ZrVN2 (P3m1) / r2SCAN / density of states N(E) averaged over approximately EF ± 0.4 eV: 0.576 states/eV per atom